DFT results

compound, symmetry, case, method, remark, result
BeO2, Pa-3, -, PBEsol, without LO-TO splitting, highest optical phonon frequency at Γ 939 cm⁻¹
Cs3AuC4N4, R3c, -, PET-OMat-S (machine-learned potential), -, ΔHf -0.2 eV atom⁻¹
Ga2Al3PBi4, R3m, -, SevenNet-0 (machine-learned potential), -, bulk modulus 41 GPa
BiCuMgK3O6, C2, -, HSE06, -, lowest optical phonon frequency at Γ (imaginary shown as negative) -58.36 cm⁻¹
LaCoNiAs2, I-4m2, -1% uniaxial strain along [001], MACE-MPA-0 (machine-learned potential), -, E_strained − E_unstrained 0.327 meV atom⁻¹; applied uniaxial stress (σ > 0 for tension) -0.630 GPa
Pb2AlTaO6, R-3, -, PBEsol, -, atomic volume 12 Å3/atom
CdZnBe2Te4, Pc, -, TASK, -, mh* (harmonic average over directions) 0.369 mₑ
Zn2Pb4S3Se3, C2/m, -, LDA, doubtful: it includes the strain energy of another functional's geometry, ΔHf -0.5 eV atom⁻¹
Cu3RbSSe, P3m1, -, MS0, -, atomic volume 26 Å3/atom
Sn2CaSrTe2S2, P2/m, -, PET-OMat-S (machine-learned potential), -, "G_Hill 24.26 GPa; Young's modulus E in the Hill approximation 61.09 GPa; highest zone-center phonon frequency of the computed cell 211.6 cm⁻¹; isotropic Poisson ratio (VRH) 0.259; speed of sound (longitudinal, polycrystalline) 4.015 km/s; polycrystalline transverse sound velocity 2.289 km/s"
Hg2Cu4SiGeS8, Pm, -, r2SCAN, -, CBM effective mass 0.14 mₑ
PbBrI, R-3m, biaxially strained by -2% in the (0001) plane, HSE06+D3, -, perpendicular strain ε⊥ along the (0001) normal 2.137 %